First-principles data

Y6RhAu5 [Immm, No. 71] / DFT-r2SCAN / resistivity times mean free path along worst axis: 16.4 ×10⁻¹⁶ Ω m²
VNiRuRh [Pmmm, No. 47] / DFT-r2SCAN / resistivity times mean free path along worst axis: 12.0 ×10⁻¹⁶ Ω m²
W2Ru3Ir3 [Pm, No. 6] / DFT-r2SCAN / resistivity times mean free path along worst axis: 13.4 ×10⁻¹⁶ Ω m²
La2Au6Ge3 [P-62m, No. 189] / DFT-r2SCAN / resistivity times mean free path along worst axis: 28.5 ×10⁻¹⁶ Ω m²